First-principles data

crystal & system & method & remark & ΔBE(In 3d5/2) vs. the substrate peak [eV] \\
\hline
bare (111) surface of cubic bixbyite In2O3 & surface In atom (bonded to 5 O, and to F of the adsorbate; 1.0 Å below the adsorbate-free surface's top heavy atom; one of 4 alike) beside reacted NF3 (split into NO (with O from the slab, on O) and 3 × F (on In)), surface coverage 0.56 nm⁻² & PBEsol ΔSCF on r²SCAN+rVV10 geometries & its lab check passed, but had no case like this; other products may be lower & 0.32 \\